DFT results

At the MS2 level, Mo (molybdenum) [Im-3m, cubic] shows a D(E) averaged from about 0.4 eV below to about 0.4 eV above E_F of 0.605 states/eV per atom.
According to DFT-PBE, L12 CuPd3 has a D(E) averaged from about 0.4 eV below to about 0.4 eV above E_F of 0.921 states/eV per atom.
Experimentally, Ca (Fm-3m) has a shear modulus of 7.4 GPa (fcc), a Young's modulus of 19.6 GPa (fcc, 300 K, annealed), a C11 of 22.8 GPa (single crystal), a C12 of 16 GPa (single crystal) and a C44 of 16.3 GPa (fcc, single crystal, 295 K). At the DFT-PBEsol level, fcc calcium [Fm-3m, cubic] shows a D(E) averaged from about 0.4 eV below to about 0.4 eV above E_F of 1.169 states/eV per atom, a G_Hill of 8.32 GPa, a polycrystalline Young's modulus (Hill) of 21.63 GPa, a C11 of 22.96 GPa, a C12 of 15.51 GPa and a C44 of 14.13 GPa.
According to SCAN, L12 lanthanum tristannide [Pm-3m, cubic] (remark: doubtful) has a D(E) averaged from about 0.4 eV below to about 0.4 eV above E_F of 0.504 states/eV per atom.